{"formula": "Ga₄AlAsN₆", "sg": "R3", "xc": "r2SCAN+rVV10", "mean atomic volume [A^3/atom]": 11.8}
{"formula": "K₇Ag₅Sb₄O₁₆", "sg": "P2", "xc": "PBEsol", "remark": "doubtful", "directionally averaged hole effective mass (harmonic mean) [m_0]": 2.092}
{"formula": "CoPtPd₂Si₅", "sg": "P3m1", "xc": "PET-OMat-S (machine-learned potential)", "ΔHf [eV atom⁻¹]": -0.32}
{"formula": "NiZnGe₆N₆", "sg": "Fm3̄m", "xc": "PET-OMat-S (machine-learned potential)", "softest optical mode frequency at q = 0 (negative if unstable) [cm^-1]": -74.39}